Computed values

* Sc2C (#164), (0001)-plane biaxial strain: +1%, cell clamped out of plane: WC (remark: without LO-TO splitting) highest Γ-point phonon frequency 462 cm^-1
* SrAg2S2 (I41/amd), +1% uniaxial strain along [110]: DFT-r2SCAN E(ε) − E(0) 0.251 meV/atom, stress along the uniaxial loading direction (positive for tension) 0.337 GPa